With r2SCAN + T-matrix and Boltzmann transport, we obtain for a substitutional Mo impurity at the Si site (Mo(Si)) in 3C-CSi (neutral, 2 unpaired electrons, 1e20 defects/cm³) (remark: this method missed its lab check; leaves out scattering by the defect's spin or reorientation) a mean phonon-defect scattering rate (2 THz) of 0.74 ns⁻¹, a mean phonon-defect scattering rate (3 THz) of 8.7 ns⁻¹, a mean phonon-defect scattering rate (4 THz) of 240 ns⁻¹, a mean phonon-defect scattering rate (6 THz) of 96 ns⁻¹, a mean phonon-defect scattering rate (8 THz) of 74 ns⁻¹ and a mean phonon-defect scattering rate (12 THz) of 69 ns⁻¹.

Calculations on a substitutional Si impurity at the Al site (Si(Al)) in α-Al2O3 (space group R-3c, no. 167) (charge +1, no free-carrier scattering, 1e20 defects/cm³) with r2SCAN + T-matrix and Boltzmann transport (remark: this method missed its lab check on dopants that give free carriers; the defect's scattering is probably a little low) yield a mean phonon-defect scattering rate (2 THz) of 0.019 ns⁻¹, a mean phonon-defect scattering rate (3 THz) of 0.13 ns⁻¹, a mean phonon-defect scattering rate (4 THz) of 0.57 ns⁻¹, a mean phonon-defect scattering rate (6 THz) of 7.7 ns⁻¹, a mean phonon-defect scattering rate (8 THz) of 32 ns⁻¹ and a mean phonon-defect scattering rate (12 THz) of 55 ns⁻¹.

Calculations on a substitutional Pt impurity at the Ga site (Pt(Ga)) in zinc-blende AsGa (space group F-43m, no. 216) (charge -1, no free-carrier scattering, 1e20 defects/cm³) with r2SCAN + T-matrix and Boltzmann transport (remark: this method missed its lab check on dopants that give free carriers; the defect's scattering is probably a little low; rough, as its electronic state depends on the k-points; sensitive to a small gap between the defect's levels) yield a mean phonon-defect scattering rate (0.5 THz) of 0.13 ns⁻¹, a mean phonon-defect scattering rate (1 THz) of 5.4 ns⁻¹, a mean phonon-defect scattering rate (1.5 THz) of 64 ns⁻¹, a mean phonon-defect scattering rate (2 THz) of 98 ns⁻¹, a mean phonon-defect scattering rate (3 THz) of 61 ns⁻¹ and a mean phonon-defect scattering rate (4 THz) of 27 ns⁻¹.

With HSE06 (partly with r2SCAN force constants) + T-matrix and Boltzmann transport, we obtain for a substitutional N impurity at the Ge site (N(Ge)) in zinc-blende GeSi (ordered model, neutral, 1 unpaired electron, N relaxed off the site, 1e20 defects/cm³) (remark: the same calculation in r2SCAN missed its lab check; leaves out scattering by the defect's spin or reorientation; from a small supercell, whose images affect the defect strongly; the real, disordered material conducts heat much less well) a mean phonon-defect scattering rate (0.5 THz) of 0.030 ns⁻¹, a mean phonon-defect scattering rate (1 THz) of 0.51 ns⁻¹, a mean phonon-defect scattering rate (1.5 THz) of 3.2 ns⁻¹, a mean phonon-defect scattering rate (2 THz) of 17 ns⁻¹, a mean phonon-defect scattering rate (3 THz) of 64 ns⁻¹ and a mean phonon-defect scattering rate (4 THz) of 110 ns⁻¹.

Calculations on interstitial Al in C (space group Fd-3m) (charge -1, no free-carrier scattering, 1e20 defects/cm³) with r2SCAN + T-matrix and Boltzmann transport (remark: this method missed its lab check on dopants that give free carriers) yield a mean phonon-defect scattering rate (4 THz) of 1.1 ns⁻¹, a mean phonon-defect scattering rate (6 THz) of 7.0 ns⁻¹, a mean phonon-defect scattering rate (8 THz) of 39 ns⁻¹, a mean phonon-defect scattering rate (12 THz) of 330 ns⁻¹, a mean phonon-defect scattering rate (16 THz) of 250 ns⁻¹ and a mean phonon-defect scattering rate (24 THz) of 230 ns⁻¹.

With HSE06 (partly with r2SCAN force constants) + T-matrix and Boltzmann transport, we obtain for a zinc substitutional on boron in c-BN (q = -1, defect density 1×10²⁰ cm⁻³, without phonon-carrier scattering) (remark: the same calculation in r2SCAN missed its lab check on dopants that give free carriers; the defect's scattering is probably a little low) a mean phonon-defect scattering rate (3 THz) of 0.69 ns⁻¹, a mean phonon-defect scattering rate (4 THz) of 3.3 ns⁻¹, a mean phonon-defect scattering rate (6 THz) of 140 ns⁻¹, a mean phonon-defect scattering rate (8 THz) of 290 ns⁻¹, a mean phonon-defect scattering rate (12 THz) of 66 ns⁻¹ and a mean phonon-defect scattering rate (16 THz) of 97 ns⁻¹.

With HSE06 (partly with r2SCAN force constants) + T-matrix and Boltzmann transport, we obtain for a substitutional In impurity at the Ga site (In(Ga)) in alpha-Ga2O3 (neutral, 1e20 defects/cm³) (remark: the same calculation in r2SCAN missed its lab check) a mean phonon-defect scattering rate (1.5 THz) of 0.29 ns⁻¹, a mean phonon-defect scattering rate (2 THz) of 1.1 ns⁻¹, a mean phonon-defect scattering rate (3 THz) of 12 ns⁻¹, a mean phonon-defect scattering rate (4 THz) of 43 ns⁻¹, a mean phonon-defect scattering rate (6 THz) of 25 ns⁻¹ and a mean phonon-defect scattering rate (8 THz) of 48 ns⁻¹.

Calculations on a Mn interstitial (Mn(i)) in wurtzite AlN (space group P6_3mc, no. 186) (charge +1, no free-carrier scattering, 1e20 defects/cm³) with PBEsol (partly with r2SCAN force constants) + T-matrix and Boltzmann transport (remark: the same calculation in r2SCAN missed its lab check on dopants that give free carriers; the defect's scattering is probably a little low) yield a mean phonon-defect scattering rate (2 THz) of 0.78 ns⁻¹, a mean phonon-defect scattering rate (3 THz) of 4.1 ns⁻¹, a mean phonon-defect scattering rate (4 THz) of 13 ns⁻¹, a mean phonon-defect scattering rate (6 THz) of 57 ns⁻¹, a mean phonon-defect scattering rate (8 THz) of 97 ns⁻¹ and a mean phonon-defect scattering rate (12 THz) of 120 ns⁻¹.

With PBEsol (partly with r2SCAN force constants) + T-matrix and Boltzmann transport, we obtain for substitutional Be (Be(Ge)) in alpha-Ge (charge -2, no free-carrier scattering, 1e20 defects/cm³) (remark: the same calculation in r2SCAN missed its lab check on dopants that give free carriers; from a small supercell, whose images affect the defect strongly; the host's gap nearly or wholly closes in this functional) a mean phonon-defect scattering rate (0.5 THz) of 0.026 ns⁻¹, a mean phonon-defect scattering rate (1 THz) of 0.47 ns⁻¹, a mean phonon-defect scattering rate (1.5 THz) of 3.4 ns⁻¹, a mean phonon-defect scattering rate (2 THz) of 15 ns⁻¹, a mean phonon-defect scattering rate (3 THz) of 45 ns⁻¹ and a mean phonon-defect scattering rate (4 THz) of 18 ns⁻¹.

Calculations on a substitutional Si impurity at the As site (Si(As)) in c-AsB (charge -1, no free-carrier scattering, 1e20 defects/cm³) with r2SCAN + T-matrix and Boltzmann transport (remark: this method missed its lab check on dopants that give free carriers) yield a mean phonon-defect scattering rate (1.5 THz) of 0.082 ns⁻¹, a mean phonon-defect scattering rate (2 THz) of 0.25 ns⁻¹, a mean phonon-defect scattering rate (3 THz) of 1.3 ns⁻¹, a mean phonon-defect scattering rate (4 THz) of 4.9 ns⁻¹, a mean phonon-defect scattering rate (6 THz) of 36 ns⁻¹ and a mean phonon-defect scattering rate (8 THz) of 53 ns⁻¹.

Calculations on a substitutional Zr impurity at the Ga site (Zr(Ga)) in GaInO4Zn (space group R3m, no. 160) (ordered model, charge +1, no free-carrier scattering, 1e20 defects/cm³) with r2SCAN + T-matrix and Boltzmann transport (remark: this method missed its lab check on dopants that give free carriers; the defect's scattering is probably a little low; the real, disordered material conducts heat much less well) yield a mean phonon-defect scattering rate (0.5 THz) of 0.0049 ns⁻¹, a mean phonon-defect scattering rate (1 THz) of 0.086 ns⁻¹, a mean phonon-defect scattering rate (1.5 THz) of 0.51 ns⁻¹, a mean phonon-defect scattering rate (2 THz) of 2.1 ns⁻¹, a mean phonon-defect scattering rate (3 THz) of 40 ns⁻¹ and a mean phonon-defect scattering rate (4 THz) of 31 ns⁻¹.

With r2SCAN + T-matrix and Boltzmann transport, we obtain for a Zn interstitial (Zn(i)) in beta-N4Si3 (charge +2, no free-carrier scattering, 1e20 defects/cm³) (remark: this method missed its lab check on dopants that give free carriers; the defect's scattering is probably a little low; this method makes the pure crystal's conductivity far too high; rough, as an atom is too loosely held to be harmonic) a mean phonon-defect scattering rate (2 THz) of 0.88 ns⁻¹, a mean phonon-defect scattering rate (3 THz) of 6.9 ns⁻¹, a mean phonon-defect scattering rate (4 THz) of 110 ns⁻¹, a mean phonon-defect scattering rate (6 THz) of 37 ns⁻¹, a mean phonon-defect scattering rate (8 THz) of 45 ns⁻¹ and a mean phonon-defect scattering rate (12 THz) of 47 ns⁻¹.